| compound | system | theory | remark | enthalpy of mixing from the two-dimensional end members ZrTe2 and ZrSe2 of the same structure type [meV atom⁻¹] |
|---|---|---|---|---|
| ZrTeSe | 2D slab | PET-MAD-S 1.6 (machine-learned potential) | doubtful: the cell and its end members may not have kept one structure | 5.996 |